Simulation summary

[PBEsol ΔSCF on r2SCAN+rVV10 geometries] (0001)-oriented wurtzite-phase ZnO, surface-hydroxylated to 5.6 bridging OH groups/nm², surface Zn atom (bonded to 3 O, and to N of the adsorbate; 1.0 Å below the adsorbate-free surface's top heavy atom) beside the adsorbed product of the step O-H* + Ta(NMe2)5 → O-Ta(NMe2)4* + HNMe2, areal coverage of 0.92 per square nanometer (remark: its lab check passed, but had no case like this; the slab has an unscreened polarization field; the slab's own field lowers the top's lines by roughly 0.2 eV against the substrate's; the product may have lower forms): ΔE_B(Zn 2p3/2) relative to the substrate line = -0.03 eV